Simulation summary

Crystal; Space group; Theory; Result
As1 Li1 Sr1; Pnma, No. 62; r2SCAN with spin-orbit coupling; "split-off energy of the valence edge in r2SCAN 0.269 eV; spin splitting at the valence edge in r2SCAN 0.000 meV; Rashba coefficient of the valence edge in r2SCAN 0.00 eV Å; spin splitting at the conduction edge in r2SCAN 0.000 meV; Rashba coefficient of the conduction edge in r2SCAN 0.00 eV Å"
I1 Mo1 S1; F4̄3m, No. 216; r2SCAN with spin-orbit coupling; "split-off energy of the valence edge in r2SCAN 0.020 eV; spin splitting at the valence edge in r2SCAN 0.000 meV; spin splitting at the conduction edge in r2SCAN 0.000 meV; Rashba coefficient of the conduction edge in r2SCAN 0.04 eV Å; valley splitting of the valence edge in r2SCAN 0.000 meV"
MgZnSe2; I-42d; r2SCAN with spin-orbit coupling; "split-off energy of the valence edge in r2SCAN 0.370 eV; spin splitting at the valence edge in r2SCAN 0.000 meV; Rashba coefficient of the valence edge in r2SCAN 0.01 eV Å; spin splitting at the conduction edge in r2SCAN 0.000 meV; Rashba coefficient of the conduction edge in r2SCAN 0.00 eV Å"
rock-salt strontium telluride; Fm3̄m, No. 225; r2SCAN with spin-orbit coupling; "split-off energy of the valence edge in r2SCAN 0.846 eV; spin splitting at the valence edge in r2SCAN 0.000 meV; Rashba coefficient of the valence edge in r2SCAN 0.00 eV Å; spin splitting at the conduction edge in r2SCAN 0.000 meV; Rashba coefficient of the conduction edge in r2SCAN 0.00 eV Å"
ordered Mg₀.₅Zn₀.₅Te; I4̄2d, No. 122; r2SCAN with spin-orbit coupling; "split-off energy of the valence edge in r2SCAN 0.841 eV; spin splitting at the valence edge in r2SCAN 0.000 meV; Rashba coefficient of the valence edge in r2SCAN 0.00 eV Å; spin splitting at the conduction edge in r2SCAN 0.000 meV; Rashba coefficient of the conduction edge in r2SCAN 0.00 eV Å"
Be1 Mg1 Se2; I4̄2d, No. 122; r2SCAN with spin-orbit coupling; "split-off energy of the valence edge in r2SCAN 0.401 eV; spin splitting at the valence edge in r2SCAN 0.000 meV; Rashba coefficient of the valence edge in r2SCAN 0.04 eV Å; spin splitting at the conduction edge in r2SCAN 0.000 meV; Rashba coefficient of the conduction edge in r2SCAN 0.00 eV Å"
LiAlTe2; I-42d; r2SCAN with spin-orbit coupling; "split-off energy of the valence edge in r2SCAN 0.831 eV; spin splitting at the valence edge in r2SCAN 6 meV; Rashba coefficient of the valence edge in r2SCAN 0.21 eV Å; share of the valence edge's spins on one axis in r2SCAN 50 %; overall share of the valence edge's spins on one axis in r2SCAN 50 %"
half-Heusler yttrium platinum antimonide; -; r2SCAN with spin-orbit coupling; "split-off energy of the valence edge in r2SCAN 0.730 eV; spin splitting at the valence edge in r2SCAN 1 meV; spin splitting at the conduction edge in r2SCAN 0.000 meV; Rashba coefficient of the conduction edge in r2SCAN 0.00 eV Å; valley splitting of the valence edge in r2SCAN 0.000 meV"
Al1 H1 Sn1 Sr1; P3m1, No. 156; r2SCAN with spin-orbit coupling; "split-off energy of the valence edge in r2SCAN 0.368 eV; spin splitting at the valence edge in r2SCAN 0.000 meV; Rashba coefficient of the valence edge in r2SCAN 0.01 eV Å; spin splitting at the conduction edge in r2SCAN 1 meV; Rashba coefficient of the conduction edge in r2SCAN 0.11 eV Å"
Cu1 Ga1 Te4 Zn2; I4̄2m, No. 121; r2SCAN with spin-orbit coupling; "split-off energy of the valence edge in r2SCAN 0.622 eV; spin splitting at the valence edge in r2SCAN 1 meV; Rashba coefficient of the valence edge in r2SCAN 0.07 eV Å; share of the valence edge's spins on one axis in r2SCAN 50 %; overall share of the valence edge's spins on one axis in r2SCAN 50 %"
ordered CuIn₀.₅Al₀.₅Te₂; I4̄, No. 82; r2SCAN with spin-orbit coupling; "split-off energy of the valence edge in r2SCAN 0.497 eV; spin splitting at the valence edge in r2SCAN 0.000 meV; Rashba coefficient of the valence edge in r2SCAN 0.01 eV Å; spin splitting at the conduction edge in r2SCAN 0.000 meV; Rashba coefficient of the conduction edge in r2SCAN 0.11 eV Å"
CdInGaTe4; I-4; r2SCAN with spin-orbit coupling; "split-off energy of the valence edge in r2SCAN 0.826 eV; spin splitting at the valence edge in r2SCAN 0.000 meV; Rashba coefficient of the valence edge in r2SCAN 0.11 eV Å; spin splitting at the conduction edge in r2SCAN 0.000 meV; Rashba coefficient of the conduction edge in r2SCAN 0.16 eV Å"